{"compound": "R3m InGaZnO4 with 11.1% of the In atoms replaced by Nb (1.4×10²¹ cm⁻³)", "system": "host crystal with unmixed Ga and Zn layers at its undoped r2SCAN lattice constants, regularly spaced neutral dopants on sites with mirror symmetry only, without spin-orbit effects", "method": "LAK on r2SCAN geometries", "remark": "the same calculation in HSE06 missed its lab check; another form is close in energy, and other methods may prefer it", "calculated electron-induced band gap change in the pristine host (jellium model, equal carrier density) [eV]": 0.017, "absorption-edge blueshift for the pristine host with as many added electrons and a uniform compensating background [eV]": 1.343, "m*e,opt of the undoped host at matched carrier density with jellium compensation [m₀]": 0.465, "unscreened plasma frequency of the undoped host with the same number of electrons in a jellium background [eV]": 2.01}
{"compound": "carbon-doped GaAs (F-43m) with a dopant concentration of 6.9×10²⁰ atoms/cm³ (3.12% of the arsenic replaced)", "system": "periodic charge-neutral doping, pristine r2SCAN lattice constants, SOC not included", "method": "LAK on r2SCAN geometries", "remark": "the same calculation in HSE06 missed its lab check", "calculated band gap change of the undoped host at the same hole concentration in a jellium background [eV]": 0.000, "shift of the absorption edge to higher energy in the dopant-free host with the same number of holes in jellium [eV]": 0.414, "optical effective mass of the undoped host with the same number of holes in a jellium background [m₀]": 0.427, "unscreened intraband plasma energy ħω_p of the undoped host cell charged with an equal number of holes in jellium [eV]": 1.49}
{"compound": "magnesium-doped InP (F-43m) with a dopant concentration of 3.1×10²⁰ atoms/cm³ (1.56% of the indium replaced)", "system": "non-SOC calculation, ordered array of charge-neutral dopants, undoped r2SCAN+rVV10 cell parameters", "method": "r²SCAN", "remark": "the same calculation in HSE06 missed its lab check", "calculated band gap change of the undoped host at the same hole concentration in a jellium background [eV]": 0.006, "shift of the absorption edge to higher energy in the dopant-free host with the same number of holes in jellium [eV]": 0.219, "optical effective mass of the undoped host with the same number of holes in a jellium background [m₀]": 0.497, "unscreened intraband plasma energy ħω_p of the undoped host cell charged with an equal number of holes in jellium [eV]": 0.922}
{"compound": "2H-WSe2 (P63/mmc) with V on 3.12% of the W sites (5.0×10²⁰ cm⁻³)", "system": "bulk layered crystal, periodic array of neutral dopants, at the undoped r2SCAN+rVV10 lattice, no spin-orbit coupling", "method": "r2SCAN on r2SCAN+rVV10 geometries", "remark": "the same calculation in HSE06 missed its lab check", "calculated band gap change of the undoped host at the same hole concentration in a jellium background [eV]": 0.007}
{"compound": "2H-WS2 (P63/mmc) with Ta on 12.5% of the W sites (2.3×10²¹ cm⁻³)", "system": "bulk layered crystal, periodic array of neutral dopants, at the undoped r2SCAN+rVV10 lattice, no spin-orbit coupling", "method": "LAK on r2SCAN+rVV10 geometries", "remark": "the same calculation in HSE06 missed its lab check", "calculated band gap change of the undoped host at the same hole concentration in a jellium background [eV]": 0.006, "optical effective mass of the undoped host with the same number of holes in a jellium background [m₀]": 0.857, "unscreened intraband plasma energy ħω_p of the undoped host cell charged with an equal number of holes in jellium [eV]": 1.92}
{"compound": "β-Ga2O3 (C2/m) with Si on 8.33% of the Ga sites (3.2×10²¹ cm⁻³)", "system": "periodic array of neutral dopants, site beside 4 O, at the undoped r2SCAN lattice, no spin-orbit coupling", "method": "HSE06 on r2SCAN geometries", "remark": "this method missed its lab check", "calculated electron-induced band gap change in the pristine host (jellium model, equal carrier density) [eV]": -0.297, "absorption-edge blueshift for the pristine host with as many added electrons and a uniform compensating background [eV]": 1.768, "m*e,opt of the undoped host at matched carrier density with jellium compensation [m₀]": 0.539, "unscreened plasma frequency of the undoped host with the same number of electrons in a jellium background [eV]": 2.85}
{"compound": "Ti-substituted ZnO (P63mc, Zn-site dopant fraction 6.25%, dopant concentration 2.6×10²¹ cm⁻³)", "system": "periodic charge-neutral doping, pristine r2SCAN lattice constants, SOC not included", "method": "r²SCAN", "remark": "the same calculation in HSE06 missed its lab check", "calculated electron-induced band gap change in the pristine host (jellium model, equal carrier density) [eV]": -0.057, "absorption-edge blueshift for the pristine host with as many added electrons and a uniform compensating background [eV]": 1.958, "m*e,opt of the undoped host at matched carrier density with jellium compensation [m₀]": 0.583, "unscreened plasma frequency of the undoped host with the same number of electrons in a jellium background [eV]": 2.50}
{"compound": "V-substituted 2H-WS2 (P63/mmc, 2% of W replaced, N_V = 3.7×10²⁰ cm⁻³)", "system": "bulk layered host at its undoped r2SCAN+rVV10 lattice constants, regularly spaced neutral dopants, without spin-orbit effects", "method": "LAK on r2SCAN+rVV10 geometries", "remark": "the same calculation in HSE06 missed its lab check", "calculated band gap change of the undoped host at the same hole concentration in a jellium background [eV]": 0.002, "optical effective mass of the undoped host with the same number of holes in a jellium background [m₀]": 0.693, "unscreened intraband plasma energy ħω_p of the undoped host cell charged with an equal number of holes in jellium [eV]": 0.856}
{"compound": "SnO2 (P42/mnm) heavily doped with F to 1.1×10²¹ cm⁻³ (2.08% substitution of O)", "system": "periodic charge-neutral doping, pristine r2SCAN lattice constants, SOC not included", "method": "TASK on r2SCAN geometries", "remark": "the same calculation in HSE06 missed its lab check", "calculated electron-induced band gap change in the pristine host (jellium model, equal carrier density) [eV]": -0.021, "absorption-edge blueshift for the pristine host with as many added electrons and a uniform compensating background [eV]": 1.390, "m*e,opt of the undoped host at matched carrier density with jellium compensation [m₀]": 0.412, "unscreened plasma frequency of the undoped host with the same number of electrons in a jellium background [eV]": 1.96}
{"compound": "crystalline Si3Ge (P-4m2) with 2.5×10²⁰ cm⁻³ of As impurities at 2.08% Ge-site occupancy", "system": "chemically ordered alloy, periodic neutral impurities, r2SCAN lattice of the undoped host, spin-orbit coupling neglected", "method": "r²SCAN", "remark": "the same calculation in HSE06 missed its lab check", "calculated electron-induced band gap change in the pristine host (jellium model, equal carrier density) [eV]": 0.000}
{"compound": "3C-SiC (F-43m) with Te on 1.56% of the Si sites (7.6×10²⁰ cm⁻³)", "system": "periodic array of neutral dopants, at the undoped r2SCAN lattice, no spin-orbit coupling", "method": "r²SCAN", "remark": "the same calculation in HSE06 missed its lab check", "calculated electron-induced band gap change in the pristine host (jellium model, equal carrier density) [eV]": -0.013, "m*e,opt of the undoped host at matched carrier density with jellium compensation [m₀]": 0.371, "unscreened plasma frequency of the undoped host with the same number of electrons in a jellium background [eV]": 2.37}
{"compound": "silicon-doped GaAs (F-43m) with a dopant concentration of 6.9×10²⁰ atoms/cm³ (3.12% of the arsenic replaced)", "system": "periodic charge-neutral doping, pristine r2SCAN lattice constants, SOC not included", "method": "TASK on r2SCAN geometries", "remark": "the same calculation in HSE06 missed its lab check", "calculated band gap change of the undoped host at the same hole concentration in a jellium background [eV]": 0.009, "shift of the absorption edge to higher energy in the dopant-free host with the same number of holes in jellium [eV]": 0.429, "optical effective mass of the undoped host with the same number of holes in a jellium background [m₀]": 0.402, "unscreened intraband plasma energy ħω_p of the undoped host cell charged with an equal number of holes in jellium [eV]": 1.54}
{"compound": "GaAs (F-43m) with Sn on 3.7% of the Ga sites (8.1×10²⁰ cm⁻³)", "system": "periodic array of neutral dopants, at the undoped r2SCAN lattice, no spin-orbit coupling", "method": "HSE06 on r2SCAN geometries", "remark": "this method missed its lab check", "calculated electron-induced band gap change in the pristine host (jellium model, equal carrier density) [eV]": -0.040}
{"compound": "InP (F-43m) with Te on 3.12% of the P sites (6.1×10²⁰ cm⁻³)", "system": "periodic array of neutral dopants, at the undoped r2SCAN+rVV10 lattice, no spin-orbit coupling", "method": "LAK on r2SCAN geometries", "remark": "the same calculation in HSE06 missed its lab check", "calculated electron-induced band gap change in the pristine host (jellium model, equal carrier density) [eV]": -0.005}
{"compound": "InGaZnO4 (R3m) with Nb on 11.1% of the Zn sites (1.4×10²¹ cm⁻³)", "system": "crystal with Ga and Zn in separate layers, periodic array of neutral dopants, at the undoped r2SCAN lattice, no spin-orbit coupling", "method": "LAK on r2SCAN geometries", "remark": "the same calculation in HSE06 missed its lab check", "calculated electron-induced band gap change in the pristine host (jellium model, equal carrier density) [eV]": 0.017, "absorption-edge blueshift for the pristine host with as many added electrons and a uniform compensating background [eV]": 1.343, "m*e,opt of the undoped host at matched carrier density with jellium compensation [m₀]": 0.465, "unscreened plasma frequency of the undoped host with the same number of electrons in a jellium background [eV]": 2.01}
{"compound": "Si (Fd-3m) doped with 1.56 at.% substitutional Te (7.7×10²⁰ cm⁻³)", "system": "periodic charge-neutral doping, pristine r2SCAN lattice constants, SOC not included", "method": "HSE06 on r2SCAN geometries", "remark": "this method missed its lab check", "calculated electron-induced band gap change in the pristine host (jellium model, equal carrier density) [eV]": -0.048, "m*e,opt of the undoped host at matched carrier density with jellium compensation [m₀]": 0.355, "unscreened plasma frequency of the undoped host with the same number of electrons in a jellium background [eV]": 2.45}